Simulation summary

Crystal, Symmetry, System, Method, Remark, Ionization energy [eV], expt.
stishovite (SiO2), P42/mnm, "(100) surface, 8.5 Å film", MS2, -, 8.95, SiO2 (amorphous): ionisation energy 9.4 eV
InGa2P3, Imm2, "(010) surface, 17.7 Å film", HSE06@PBE, -, 5.68, -
AlGaO₃, "R3̄, No. 148", "(0001) surface plane, d_slab = 13.3 Å", PBEsol, -, 6.65, -
ordered In₀.₅Al₀.₅Bi, "R3̄m, No. 166", "(112̄0) surface plane, d_slab = 4.3 Å", PBE, -, 4.31, -
Al₂Ga₂InAs₅, "Cm, No. 8", "(010) surface plane, d_slab = 8.2 Å", r2SCAN, -, 5.39, -
AlIn₂P₂As, "P3m1, No. 156", "(112̄0) surface plane, d_slab = 4.2 Å", PBEsol+D3, -, 5.46, -
ordered ZnS₀.₂₅Se₀.₇₅, "R3m, No. 160", "(112̄0) surface plane, d_slab = 7.9 Å", r2SCAN, -, 6.05, -
WSeTe, -, "neutral Se-on-Te antisite defect (Se_{Te}) in a sheet, biaxial strain ε∥ = +1.2%, cell size 36 atoms", HSE06@PBE, doubtful, 5.44, -